a-In–Ga–Zn–O with cation ratio In:Ga:Zn = 1:1:4, Ga atom (bonded to 4 O; 3.29 Å from the defect) at an O vacancy holding one H (charge +1; as H on metal; the missing O was bonded to 1 Ga and 2 Zn; nearest metals Ga at 1.7 Å, Zn at 1.9 Å, Zn at 2.9 Å, Ga at 3.4 Å and Zn at 3.4 Å) | LAK on r²SCAN geometries (remark: such values missed their lab check; a learned potential made the glass) | ⁷¹Ga C_Q: -9.2 MHz
face-centered cubic Au, O_{i} diffusion, path: the lowest for long-range travel | RPBE | migration barrier: 0.51 eV